Simulation summary

With r²SCAN, we obtain for VZn₂Ga (P4/mmm, no. 123) (remark: without LO-TO splitting) a top optical phonon of 276 cm-1.
With MACE-MPA-0 (machine-learned potential), we obtain for LaAgOSe (P4/nmm) (-2% uniaxial strain along [001]) a volume of 19.9 Å³/atom.
Calculations on Ta₂GaC MAX phase (+2.4% uniaxial deformation along [11̄00]) with r²SCAN (remark: without LO-TO splitting) yield a top optical phonon of 672 cm-1.
With LDA, we obtain for alpha-AuO₂F₆ (P = 1 GPa) a net moment of 0.11 μB/atom.
With PBEsol, we obtain for CdZn2SeTe2 (P3m1) (remark: without LO-TO splitting) a top optical phonon of 196 cm-1.
With PBEsol, we obtain for FeMn₄Ge₃ (P4/mmm, no. 123) a density of 8.594 g/cm³, a mean distance to the nearest neighbour of 2.485 Å, a lattice constant a of 2.968 Å, a lattice constant c of 10.82 Å and a mean distance from the Mn site to its 14 nearest neighbours of 2.662 Å.
Calculations on TaRu₂In (Fm3̄m, no. 225) with LDA yield a volume of 15.4 Å³/atom.
With LDA (VWN), we obtain for ordered Sn₀.₅Ge₀.₅O₂ (Pmmm, no. 47) a calculated smallest direct gap of 0.883 eV.
Calculations on CaZnGa₂Al (I4̄m2, no. 119) ((001) biaxial strain, ε = +3%) with r²SCAN yield a lowest optical phonon at the zone centre (negative if imaginary) of 73.49 cm⁻¹.
Calculations on MoPt₃ (P6₃/mmc, no. 194) with EAM (force field) yield a highest zone-centre vibration of the computed cell of 177.4 cm⁻¹.
Calculations on ordered Mg₀.₆Cd₀.₄O (R3̄m, no. 166) (with the lattice vectors of Mg₃Zn₂O₅) with HSE06 yield a calculated smallest direct gap of 4.156 eV.
Calculations on AlTe (R3m, no. 160) with r2SCAN+D3(BJ) (remark: doubtful: two programs disagree under rev-vdW-DF2) yield a lattice thermal conductivity along the c axis at 300 K of 1.578 W/(m K).
Calculations on NaInGeO₄ (I4̄, no. 82) with GW (G0W0@r2SCAN) yield a calculated smallest direct gap of 5.066 eV.
With PET-MAD-S 1.6 (machine-learned potential), we obtain for ordered TlGaSTe₀.₅Se₀.₅ (Pm, no. 6) a shear modulus (Hill average) of 14.47 GPa, a Young's modulus (Hill average) of 35.15 GPa, a Poisson's ratio (Hill average) of 0.214, a longitudinal speed of sound in a polycrystal of 2.504 km/s, a transverse speed of sound in a polycrystal of 1.510 km/s and an elastic Debye temperature of 166.2 K.
Calculations on Ac₂SH₄ (R3̄m, no. 166) with TM yield an energy of formation of -1.13 eV/atom.
With r²SCAN, we obtain for Mg₂LaYNi₄Ga₄ (C2/m, no. 12) a volume of 17.3 Å³/atom.
Calculations on Mg4LaY (F-43m) (-3% biaxial strain in the (110) plane) with PBEsol (remark: without LO-TO splitting) yield a top optical phonon of 344 cm-1.
Calculations on tetragonal YNbO₄ (I4₁/a, no. 88) (ε = +1.5% along [001], all other strain components zero) with r2SCAN+D3(BJ) yield a static permittivity of 18.3.
Calculations on Al4As3Bi (P-43m) with r²SCAN yield a shear modulus (Hill average) of 39.19 GPa, a Young's modulus (Hill average) of 98.22 GPa, an elastic constant C11 of 102.2 GPa, an elastic constant C12 of 48.34 GPa and an elastic constant C44 of 50.37 GPa.
Calculations on NaHSe (R3m, no. 160) with LDA yield a volume of 17.6 Å³/atom.
Calculations on HfAuCl₆ (P1̄, no. 2) with LDA yield a density of states within about 0.2 eV of the Fermi level of 0.582 states/eV per atom.
With PBEsol, we obtain for CaPb₂Te₃ (Immm, no. 71) a mean electron mass of 0.15 m_e.
With HSE06, we obtain for Ag₂HgSiSe₄ (I4̄2m, no. 121) ([110]–[001] shear strain: +6.75%) a calculated band gap of 0.83 eV.
With PET-OMAD-S (machine-learned potential), we obtain for antiperovskite Y₃SnC a longitudinal speed of sound in a polycrystal of 5.438 km/s, a transverse speed of sound in a polycrystal of 3.359 km/s and an elastic Debye temperature of 390.4 K.
Calculations on TaRh₂Zn (Pmmm, no. 47) with optB86b-vdW yield a volume of 14.7 Å³/atom.
Calculations on MnSc₂O (R3m, no. 160) with HSE06 (remark: without LO-TO splitting) yield a top optical phonon of 361 cm-1.
Calculations on Zr₃NbO₈ (P4̄3m, no. 215) with PBEsol yield an energy of formation of -3.21 eV/atom.
With HSE06, we obtain for Li3PTeSe3 (Cm) a lowest optical phonon at the zone centre (negative if imaginary) of 48.37 cm⁻¹.
With r2SCANh, we obtain for Rb₂CaCdAs₂ (P4̄m2, no. 115) a calculated band gap of 1.42 eV.
Calculations on Al₆As₅Sb (P4̄m2, no. 115) with PET-OMAD-S (machine-learned potential) yield an elastic constant C44 of 45.25 GPa, a Poisson's ratio (Hill average) of 0.271, a Vickers hardness (empirical estimate) of 5.177 GPa, a longitudinal speed of sound in a polycrystal of 5.345 km/s, a transverse speed of sound in a polycrystal of 2.997 km/s and an elastic Debye temperature of 344.9 K.
With PBEsol, we obtain for B₃PAsSb (P3m1, no. 156) ((0001) biaxial strain, ε = -0.75%) a lowest optical phonon at the zone centre (negative if imaginary) of 102.1 cm⁻¹, a mean lattice thermal conductivity at 300 K of 205.6 W/(m K), a lattice thermal conductivity across the c axis at 300 K of 253.6 W/(m K), a lattice thermal conductivity along the c axis at 300 K of 109.6 W/(m K) and a mean lattice thermal conductivity at 300 K with a single isotope of each element of 241.5 W/(m K).
Calculations on AlYSn₂ (I4/mmm, no. 139) with HSE06 yield a volume of 23.5 Å³/atom.